{"formula": "B2 AlCo", "sg": "#221", "xc": "GGA-PBE", "volume [Å³ per atom]": 11.6}
{"formula": "ordered Cd₀.₅Zn₀.₅O", "sg": "#115", "case": "under uniaxial strain of +1.5% in the [100] direction", "xc": "CHGNet 0.3.0 (machine-learned potential)", "volume [Å³ per atom]": 14.7}